We ran r²SCAN+rVV10 on a single Ni adatom on Ag(111) under 1.5% of biaxial tension (remark: this method missed its lab check on metal adatoms) and found that its adsorption energy relative to the free atom (negative = bound) is -2.633 eV. When a single Co adatom on Cu(111) with Cr in a quarter of its top layer is calculated with r²SCAN+rVV10 (remark: this method missed its lab check on metal adatoms; functionals disagree on its spin; the added element's arrangement is assumed), the adsorption energy relative to the free atom (negative = bound) is -3.346 eV.